Computed values

amorphous SiO₂ terminated with 2.1 OSiMe3 and 2.1 OH per nm², C atom (in C2H4O; bonded to 3 H and C) of reacted MeCHO (turned into C3H7O (with CH3 from the slab, on Si)), adsorbed at an areal density of 0.69/nm² by HSE06 ΔSCF on r2SCAN+rVV10 geometries (remark: its lab check passed, but had no case like this; one small patch, and a learned potential made the glass; the surface is metastable, as it has a lower form; other products may be lower) -> binding energy Eb of the carbon 1s level with respect to the vacuum level of the surface without adsorbates (calibrated to one measured line) 289.78 eV
hydroxylated (0001) slab of hexagonal La₂O₃ (OH coverage: 10.0 nm⁻²), C atom (in C7H12HfNO; bonded to 3 H and N; one of 2 alike) of the adsorbed product of the step O-Hf(C5H5)(NMe2)2* + H2O → O-Hf(C5H5)(NMe2)(OH)* + HNMe2 (earlier: HfCp(NMe2)3 binds at O-H and loses NMe2 as HNMe2), adsorbed at an areal density of 0.83/nm² by HSE06 ΔSCF on r2SCAN+rVV10 geometries (remark: its lab check passed, but had no case like this; one of several forms of this termination; the surface is metastable, as it has a lower form; the product may have lower forms; a little less sure, as it converged slowly) -> binding energy Eb of the carbon 1s level with respect to the vacuum level of the surface without adsorbates (calibrated to one measured line) 289.29 eV
clean α-Al₂O₃(0001) surface, C atom (bonded to N and 3 C) of intact adsorbed Ta(NtBu)(NEt2)3, adsorbed at an areal density of 0.73/nm² by PBEsol ΔSCF on r2SCAN+rVV10 geometries (remark: its lab check passed, but had no case like this; partly dissociated, with a bond stretched by over 18%) -> binding energy Eb of the carbon 1s level with respect to the vacuum level of the surface without adsorbates (calibrated to one measured line) 291.60 eV
clean AlN(101̄0) slab, C atom (bonded to O and Mo, and to N of the surface; C-O 1.29 Å, C-Mo 2.20 Å, C-surface N 1.44 Å) of intact adsorbed Mo(CO)6, adsorbed at an areal density of 1.08/nm² by r2SCAN ΔSCF on r2SCAN+rVV10 geometries (remark: its lab check passed, but had no case like this; a bond of the surface opens; less sure, as electrons probably drifted into a level that the hole pulls down) -> binding energy Eb of the carbon 1s level with respect to the vacuum level of the surface without adsorbates (calibrated to one measured line) 291.16 eV
hydroxylated monoclinic HfO2(-111), with 2.3 terminal OH and 2.3 bridging OH per nm², C atom (in C3H9Si; bonded to 3 H and Si; one of 3 alike) of reacted SiMe3F (split into C3H9Si (on O) and F (on Hf)), coverage 0.76 per nm² by PBEsol ΔSCF on r2SCAN+rVV10 geometries (remark: its lab check passed, but had no case like this; other products may be lower) -> binding energy Eb of the carbon 1s level with respect to the vacuum level of the surface without adsorbates (calibrated to one measured line) 289.81 eV
bare (0001) β-Si₃N₄, C atom (bonded to 3 H and C; C-C 1.53 Å; one of 3 alike) of intact adsorbed W(NtBu)2(NMe2)2, adsorbed at an areal density of 0.67/nm² by r2SCAN ΔSCF on r2SCAN+rVV10 geometries (remark: its lab check passed, but had no case like this; the surface is metastable, as it has a lower form; partly dissociated, with a bond stretched by over 18%) -> binding energy Eb of the carbon 1s level with respect to the vacuum level of the surface without adsorbates (calibrated to one measured line) 290.06 eV
bare Mo(110) surface, C atom (bonded to H and 2 C, and to 2 Mo of the surface; one of 3 alike) of intact adsorbed HfCp(NMe2)3, adsorbed at an areal density of 0.89/nm² by r2SCAN ΔSCF on r2SCAN+rVV10 geometries (remark: its lab check passed, but had no case like this; partly dissociated, with a bond stretched by over 18%) -> C 1s binding energy (referenced to the Fermi level, calibrated to one measured line) 284.11 eV
distorted cubic TaN(100) without adsorbates, C atom (bonded to 3 H and Al, and to Ta of the surface) of intact adsorbed AlMe2(OiPr), adsorbed at an areal density of 0.65/nm² by RPBE ΔSCF on r2SCAN+rVV10 geometries (remark: its lab check passed, but had no case like this; the thin slab distorts; the surface is metastable, as it has a lower form; the slab is probably too thin, so it may be 0.4 eV off) -> C 1s binding energy (referenced to the Fermi level, calibrated to one measured line) 284.65 eV